* tetragonal BaWO4, temperature: 600: DFT (PBEsol) κL in the highest-conductivity direction (BTE, PBEsol, 600 K) 1.26 W/(m K), lowest directional κL at 600 K from the PBEsol phonon Boltzmann transport equation 1.15 W/(m K), κL,max/κL,min at 600 K from the PBEsol phonon BTE 1.09, orientation-averaged κph at 600 K with all elements monoisotopic, from PBEsol Boltzmann transport 1.22 W/(m K), phonon ⟨Γ/ω⟩ at 600 K (PBEsol, BTE) 6.1 %, PBEsol BTE phonon MFP at 50% thermal conductivity accumulation at 600 K 7.3 nm